First-principles data

At the HSE06 level, N(O) in wurtzite zinc oxide (charge +1, spin 1, about C1 symmetry, nucleus: O with 4 Zn at 1.96 to 1.99 Å, 3.15 Å from the atom with the most spin) (remark: this charge is never the stable one) shows a net p spin on the atom (in its PAW sphere) of 0.035 electrons. At the HSE06 level, V(Zr) in baddeleyite (zirconium dioxide) (charge -1, spin 1/2, about C1 symmetry, nucleus: O with 1 O at 1.31 Å and 2 Zr at 2.20 to 2.39 Å, 1.31 Å from the atom with the most spin) (remark: the state is in doubt) shows a net p spin on the atom (in its PAW sphere) of 0.258 electrons.